Computed values

Within r2SCAN+rVV10, UAc3K4S8 (R-3m) is found to have a formation energy of -2.08 eV/atom.
Within r2SCAN+rVV10, Hg4BiSe2Cl5 (P21/c) is found to have an electron effective mass of 0.47 m_e.